Simulation summary

compound  symmetry  method  remark  net spin moment [Bohr magnetons per atom]
DyIr2Si2  P4/nmm  r²SCAN  4f moments left out  0.00
CaMgO₂ (calcium magnesium dioxide)  R3̄m, rhombohedral  r2SCAN+U  -  0.00
ordered Ba₀.₅Sr₀.₅O  R3̄m, rhombohedral  HSEsol  -  0.00
Ca₂Ge₃O₈  C2/m, monoclinic  r²SCAN  -  0.00
BaCu₂O₈V₂  I4̄2d, tetragonal  r2SCAN+U  -  0.00
TiOF  P4/mmm  r2SCAN+rVV10  the magnetic order is undecided  0.00
B₆Ir₉Tm₂  P6/mmm, hexagonal  r²SCAN  4f moments left out  0.00
O₉Sr₄V₂  P3̄c1, trigonal  r²SCAN  -  0.00
ordered Cd₀.₅Zn₀.₅Te  I4̄2d, tetragonal  r2SCANh  -  0.00
Pr₃Pt₄  R3̄, rhombohedral  r²SCAN  4f moments left out  0.00
Ti3ON  Imm2  r2SCAN+rVV10  -  0.00
fergusonite erbium orthoniobate  -  r²SCAN  4f moments left out  0.00